Calculations on a nearest-neighbor Ge_Al–C_N pair in aluminium nitride (+1 charge state, S = 1/2, symmetry close to Cs) with hybrid DFT (HSE06) yield a net spin on all the Al atoms of 0.11 electrons, a net spin on all the C atoms of 0.61 electrons, a net spin on all the Ge atoms of 0.00 electrons and a net spin on all the N atoms of 0.28 electrons.
With r2SCAN on HSE06 geometries, we obtain for the Pd_Al defect in corundum (aluminum(III) oxide) (spin-1 center in the -1 charge state, symmetry close to C3) a net spin on all the Al atoms of 0.00 electrons, a net spin on all the O atoms of 0.66 electrons and a net spin on all the Pd atoms of 1.34 electrons.